Calculated properties

HSE06 gives the La_Hf-Nb_Hf associate in m-hafnia (charge -1, spin 1/2, about C1 symmetry, nucleus: Hf with 7 O at 2.06 to 2.26 Å, 3.42 Å from the atom with the most spin) a ∫(ρ↑ − ρ↓) dV over the atom's Voronoi cell of 0.004 electrons and a d contribution to the site's PAW-sphere spin magnetisation of 0.004 electrons.

PBEsol on HSE06 geometries predicts that the Zn_Si-Naᵢ associate in silicon (charge 0, spin 1/2, about Cs symmetry, nucleus: Si with 4 Si at 2.35 to 2.36 Å, 6.05 Å from the atom with the most spin) (remark: probably depends on the cell's size) has a ∫(ρ↑ − ρ↓) dV over the atom's Voronoi cell of 0.022 electrons.

HSE06 predicts that the point defect F_O in zircon-type ZrSiO₄ (charge 0, spin 1/2, about Cs symmetry, nucleus: Zr with 7 O at 2.12 to 2.34 Å, with the most spin) (remark: this charge is never the stable one) has a ∫(ρ↑ − ρ↓) dV over the atom's Voronoi cell of 0.689 electrons, a PAW-sphere s spin population of the atom of 0.066 electrons, a p-projected spin magnetization within the atom's PAW sphere of -0.002 electrons, a d contribution to the site's PAW-sphere spin magnetisation of 0.540 electrons and a f-orbital spin population in the atom's PAW sphere of 0.001 electrons.

HSE06 predicts that Ni on Hf's site in HfSiO4 (I41/amd) (charge -1, spin 3/2, about Cs symmetry, nucleus: Hf with 8 O at 2.10 to 2.29 Å, 3.5 Å from the atom with the most spin, mean of 2 alike) has a ∫(ρ↑ − ρ↓) dV over the atom's Voronoi cell of 0.001 electrons and a d contribution to the site's PAW-sphere spin magnetisation of 0.002 electrons.